Simulation summary

rigid-ion Morse (force field) run on Ba₃Zr₂SnO₉ (space group #164) finished: lowest zone-center optical phonon frequency (negative if imaginary) = 103.9 1/cm
PBEsol run on ordered Sr₀.₂₅Ba₀.₇₅S (space group #166) finished: lowest zone-center optical phonon frequency (negative if imaginary) = 55.81 1/cm, direction-averaged optical dielectric constant = 4.983, directionally averaged long-wavelength refractive index = 2.232, birefringence n∥ − n⊥ relative to the optic axis = 0.003
r²SCAN run on Tl₂HgSiSe₄ (space group #121), -1.5% biaxial strain in the (100) plane finished: lowest zone-center optical phonon frequency (negative if imaginary) = 18.79 1/cm
PET-OMat-S (machine-learned potential) run on Hf2GaN (space group P63/mmc) finished: lowest zone-center optical phonon frequency (negative if imaginary) = 55.28 1/cm